Simulation summary

When the neutral V_Te defect (next to 1 Hf and 2 Zr) in a sheet of ZrHfS2Te2 (36-atom host supercell) is calculated with PBE (remark: doubtful: the moment doesn't fit the electron count, so bands are partly filled on this k-mesh), the calculated energy separation between the highest filled and lowest empty states is 0.000 eV and the calculated max. energy gap near E_F is 0.204 eV.

We ran HSE03 on WMoCuLi2O8 (P1) and found that its calculated energy separation between the highest filled and lowest empty states is 3.012 eV and its highest spin magnetic moment among all atomic sites is 0.760 μB.

When the neutral V_Si defect (site 3 of 3) in ordered Ge0.7Si0.3 (Cm) (30-atom host supercell) is calculated with PBEsol, the calculated energy separation between the highest filled and lowest empty states is 0.000 eV.

When a neutral Se vacancy (site 1 of 3) in Sn2SSe3 (P3m1) (24-atom cell) is calculated with revPBE+D3(BJ), the calculated energy separation between the highest filled and lowest empty states is 0.126 eV.

When the Te_As defect (site 4 of 5) in AlGa5PAs5 (P3m1) (20% Te substitution) is calculated with PBE+D3(BJ), the calculated energy separation between the highest filled and lowest empty states is 0.000 eV.

We ran LDA on the Sb_Te defect (site 2 of 2) in Hg2Mg2SeTe3 (Pmm2) (16.7% Sb substitution) and found that its calculated energy separation between the highest filled and lowest empty states is 0.000 eV.

When a neutral Ge-on-Si antisite in SiGe (P-3m1) (36-atom cell) is calculated with GFN1-xTB (tight binding), the calculated energy separation between the highest filled and lowest empty states is 0.000 eV.

When HgS (P63mc) (under +0.75% of biaxial strain in the (0001) plane) is calculated with MS2, the calculated energy separation between the highest filled and lowest empty states is 0.000 eV.